Simulation summary

With r2SCAN+rVV10, we obtain for amorphous Bi49Ti31Nb20 oxide (remark: a learned potential made the glass) a specific mass of 6.69 g/cc.
With a learned potential, we obtain for amorphous Al$_{2}$O$_{3}$-SiO$_{2}$-Ta$_{2}$O$_{5}$ (molar ratio 38.8:45:16.3) a specific mass of 3.753 g/cc, an atomic density of 72.225 atoms/nm³ and an average cation CN of 4.423.
With r²SCAN, we obtain for amorphous Ni$_{53}$Ir$_{29}$N$_{13}$Si$_{5}$ (remark: a learned potential made the glass) a gravimetric density of 12.718 g/cc, a mean coordination number of 10.747, a bond length (mean) of 2.506 Å and a formation energy per atom (E$_{form}$) of 0.142 eV/atom.
Calculations on Fe$_{71}$B$_{24}$W$_{5}$ glass with r²SCAN (remark: a learned potential made the glass) yield a specific mass of 8.13 g/cc.
With r2SCAN+rVV10, we obtain for amorphous Hf$_{0.84}$Lu$_{0.16}$O$_{0.77}$N$_{0.77}$ (remark: a learned potential made the glass) a specific mass of 10.2 g/cc.
With r2SCAN+rVV10, we obtain for amorphous ZnO-In$_{2}$O$_{3}$-SnO$_{2}$ (24.2 mol% In$_{2}$O$_{3}$ and 16.1 mol% SnO$_{2}$, balance ZnO) (remark: a learned potential made the glass) a specific mass of 6.42 g/cc.
Calculations on amorphous Ta51Ti31Al18 oxide with r2SCAN+rVV10 (remark: a learned potential made the glass) yield a gravimetric density of 5.932 g/cc, an elastic modulus of 96.355 GPa, a mean coordination of the cations of 5.283, a bond length (mean) of 1.918 Å and a formation energy per atom (E$_{form}$) of -3.121 eV/atom.
With r2SCAN+rVV10, we obtain for amorphous TiO$_{2}$/Al$_{2}$O$_{3}$-doped SiO$_{2}$ (13.5 mol% TiO$_{2}$ and 4.2 mol% Al$_{2}$O$_{3}$) (remark: a learned potential made the glass) a gravimetric density of 2.338 g/cc, an elastic modulus of 65.007 GPa, a mean coordination of the cations of 4.059, a bond length (mean) of 1.658 Å and a formation energy per atom (E$_{form}$) of -3.011 eV/atom.